[rev-vdW-DF2] clean copper (110) surface, ordered monolayer of the phosphonic acid C4H11O3P (R-PO(OH)2 → RPO3H* + ½ H2, R = butyl), areal density 3.72 nm⁻², 1-molecule supercell (remark: this kind of calculation missed its lab check): film thickness from the topmost atom of the uncoated substrate to the topmost atom of the monolayer, ignoring hydrogen = 6.3 Å
[r2SCAN meta-GGA] amorphous In-Ga-O with In:Ga = 2:1, O atom (bonded to 2 In and 1 Ga; to 2 In and 2 Ga without the defect; 3.49 Å from the defect) at an O vacancy (charge +2; the missing O was bonded to 1 In and 2 Ga; nearest metals Ga at 2.1 Å, In at 2.2 Å, Ga at 2.6 Å, Ga at 2.8 Å and In at 3.6 Å) (remark: not checked against measurements; a learned potential made the glass; includes a lasting rearrangement of the glass; without the cell's charged background, about 0.2 eV higher per unit of positive charge; with the core hole its sign may differ): O 1s BE shift (initial state only) vs. mean O BE of the defect-free film = -0.37 eV, change in the atom's initial-state O 1s binding energy on introducing the defect = -0.75 eV